| Formula | Symmetry | Case | Method | Remark | Result |
|---|---|---|---|---|---|
| hexagonal MoSeTe | P-6m2 | Se_Mo[0] center (next to 6 Se), calculated in a cell of 24 atoms | DFT (LDA) | doubtful | net spin magnetic moment per cell 0.000 Bohr magnetons |
| rhombohedral In4NP3 | R3m | - | DFT-PBEsol | - | computed Eg 0.00 eV |
| PbSnTe2 | R-3m | - | DFT-PBE | - | lattice parameter a 4.576 Å; c 22.45 Å; density 7.109 g/cm³; average nearest-neighbor distance ⟨dNN⟩ 3.221 Å; shortest nearest-neighbor distance 3.203 Å |
| hexagonal MgB2 | - | V_B[0] center, 24-atom supercell, B-rich conditions | DFT-PBE | doubtful: it includes the strain energy of another functional's geometry | ΔEf 1.96 eV |
| InGaN2 | R3m | (11-20) surface, 6.7 Å film | DFT-PBEsol | - | ionization energy 5.43 eV |
| In2S3 | R-3c | (0001) surface, 11.6 Å film | DFT (LDA) | - | ionization energy 6.89 eV |
| CoFe | Cmmm | (010) surface, 6.0 Å film | DFT-PBE | - | average DOS within approximately ±0.2 eV of the Fermi level 0.908 states/eV per atom; spin polarization near the Fermi level -53.08 %; largest local magnetic moment (spin contribution) 2.694 Bohr magnetons |
| rhombohedral ordered YSc0.5Ga0.5N2 | R3m | - | PET-OMAD-S (machine-learned potential) | - | lowest optical phonon frequency at Γ (imaginary shown as negative) 78.81 cm^-1 |
| monoclinic ordered ZrS0.5Se1.5 | Cm | two-dimensional (2D) nanosheet, 1L nanosheet | r²SCAN+D3(BJ) | - | average nearest-neighbor distance ⟨dNN⟩ 2.626 Å; separation of the outermost nuclei along the surface normal 3.172 Å; lattice parameter a 3.769 Å; lattice parameter b 6.514 Å |
| MgHfB4 | Pmmm | Ti substituting for Hf, 12.5% Ti | DFT (r2SCAN) | - | average DOS within approximately ±0.4 eV of the Fermi level 0.204 states/eV per atom |
| beta-SnF2 | P212121 | (001) surface, 12.4 Å film | DFT-PBEsol | doubtful: the cells may differ in a second way, such as a distortion that only some of them made, so their differences needn't come from the stated change | ionization energy 5.72 eV |
| In2GaAs2Sb | P3m1 | neutral In vacancy (site 4 of 4), 36-atom cell | PBE+D3 | doubtful | net spin magnetic moment per cell 0.333 Bohr magnetons; largest local magnetic moment (spin contribution) 0.136 Bohr magnetons |